First-principles data

DFT-r2SCAN gives Cu in place of Si at the coincidence heterointerface of tetragonal WSi<sub>2</sub>(110) and Si-terminated zinc-blende (3C) SiC(111) (one solute atom per 0.71 nm², matched at 4:9 surface cells, rotated by 0.2°, SiC strained by -1.7% and -2.5%) (remark: not checked against measurements; an idealized interface, with no sites tried inside the SiC; includes a transfer of charge that parted faces wouldn't have) a surface segregation energy from a substitutional site in bulk WSi<sub>2</sub> to the SiC fracture surface (negative if favorable) of 0.64 eV.